Sc-Au compound Sc5Au3 [P4/mmm, no. 123] | HSE06 | lowest optical phonon at the zone centre (negative if imaginary): 44.50 cm⁻¹
URu3B2 (uranium ruthenium boride) [P6/mmm, no. 191] | MS-B86bl | density of states within about 0.2 eV of the Fermi level: 0.573 states/eV per atom | spin polarisation near the Fermi level: 27.39 % | largest spin moment on one atom: 1.533 μB
Ni-Ru-Cu compound NiRuCu3 [Imm2, no. 44], sheared by +2.25% between the [010] and [100] axes | HSE06 | density of states within about 0.2 eV of the Fermi level: 0.547 states/eV per atom | energy relative to the unstrained cell: 1.946 meV/atom | shear stress: 2.423 GPa
AuScSe2 [P3m1] | PBEsol+U (remark: without LO-TO splitting) | highest zone-center phonon: 244 cm-1
Cu6AlGe [P4/mmm], on the lattice of Cu6InGe | HISS | density of states within about 0.2 eV of the Fermi level: 0.197 states/eV per atom
Hf2PtS2Se4 [Cm, no. 8], uniaxial strain ∥ [001]: +1% | evGW0@r2SCAN | computed band gap: 1.77 eV
SbAlP2 [P-4m2, no. 115], pressurized to 2 GPa | r2SCAN | lattice constant a: 3.919 Å | lattice constant c: 6.260 Å | density: 3.639 g/cm³ | mean distance to the nearest neighbour: 2.432 Å | mean distance from the Sb site to its 4 nearest neighbours: 2.686 Å
In4Ga2Sb3As3 [P-4m2, no. 115] | GAM | volume: 32.5 Å³/atom
MgZrCo2 [Fm-3m], +4.5% biaxial strain in the (110) plane | rSCAN | density of states within about 0.2 eV of the Fermi level: 0.364 states/eV per atom | mean Fermi velocity: 3.168 10⁵ m/s
MgZnAl4Se8 (magnesium zinc aluminum selenide) [R3m, no. 160] | MACE-MPA-0 (machine-learned potential) | lowest optical phonon at the zone centre (negative if imaginary): 48.49 cm⁻¹
La-Pt compound La2Pt [Pnma, no. 62] | mBEEF | computed band gap: 0.00 eV
La4Ni6Rh2SiGe7 [I-42m] | SevenNet-0 (machine-learned potential) | elastic constant C44: 38.73 GPa | Poisson's ratio (Hill average): 0.373 | longitudinal speed of sound in a polycrystal: 4.539 km/s | transverse speed of sound in a polycrystal: 2.041 km/s | elastic Debye temperature: 263.7 K
Co-Pd-Cu-Zn compound CoPdCu4Zn6 [I4/mmm, no. 139] | PBEsol | lowest optical phonon at the zone centre (negative if imaginary): 72.92 cm⁻¹
MnNi5Ag6 [Immm] | rMS-RPBEl | magnetic moment: 0.51 μB/atom
dipotassium disulfide [P63/mmc, no. 194], optimized from the NiAs prototype | r2SCAN | formation energy: -0.48 eV/atom [observed: K2S2 (P-62m): formation enthalpy -432.2 kJ/mol (298 K)]
Mn-Cu-Al compound Mn3CuAl4 [Pmmm, no. 47], under biaxial strain of -2.4% in the (001) plane | PBEsol | volume: 12.0 Å³/atom